Computed values

With r²SCAN+SOC, we obtain for a Pt_Ag center in Au2Ag in I4/mmm, no. 139 (substituted fraction x = 1/9) (remark: doubtful) a density of electronic states g(E) within roughly 0.4 eV on either side of the Fermi level of 0.249 states/eV per atom.
With optB88-vdW, we obtain for Y substituting for La in LaNi2In in P63/mmc (1 in 8) a density of electronic states g(E) within roughly 0.4 eV on either side of the Fermi level of 0.709 states/eV per atom.